When the etch step (*O)SiCl3 + HCl(g) + H2O(g) → *OH + H2O(g) + SiCl4(g) (HCl breaking the last Si-O back bond, with H2O as the proton's relay; once the site has reacted with 1 HCl) on hydroxylated α-quartz SiO₂(0001) (9.7 geminal silanols/nm²) (1.44 nm² cell) is calculated with transition-state theory on HSE06-D3(BJ)//r2SCAN+rVV10 (remark: r2SCAN+rVV10 missed its lab check on barriers; a lower adsorbed state, with the proton already passed, may exist), the decadic logarithm of the barrier-crossing rate constant in s⁻¹ from the adsorbed state at 25 °C is -8.4, the decadic logarithm of the barrier-crossing rate constant in s⁻¹ from the adsorbed state at 250 °C is 0.6 and the decadic logarithm of the barrier-crossing rate constant in s⁻¹ from the adsorbed state at 600 °C is 5.4. We ran transition-state theory on rev-vdW-DF2//r2SCAN+rVV10 on the reaction SiCl2(g) + H* → SiHCl2* (insertion in a surface bond) at a surface Si atom on H-passivated Si(001)-(2×1) with −3.0% biaxial in-plane strain (2.22 nm² cell) (remark: not checked against measurements) and found that its log k (base 10, s⁻¹) referenced to the adsorbed state, T = 800 °C is 9.8 and its log k (base 10, s⁻¹) referenced to the adsorbed state, T = 1000 °C is 10.2. We ran transition-state theory on rev-vdW-DF2//r2SCAN+rVV10 on the reaction Cl* + H* → HCl(g) (recombinative desorption) at neighbouring atoms of two dimers in one row (Ge-Cl and Ge-H) on otherwise H-covered Si(001)-2×1, with its top two layers of Ge (2.36 nm² cell) (remark: r2SCAN+rVV10 missed its lab check on barriers; the products lie above the transition state; the saddle may be that of another motion) and found that its lg(k/s⁻¹) at 400 °C is 1.8, its lg(k/s⁻¹) at 600 °C is 4.7, its lg(k/s⁻¹) at 800 °C is 6.6 and its lg(k/s⁻¹) at 1000 °C is 7.9.